monoclinic NbTi₃N [C2/m] | r2SCAN | bandwidth of hyperbolic dispersion 0.00 eV | mean imaginary part of the interband dielectric function from 800 to 2500 nm 45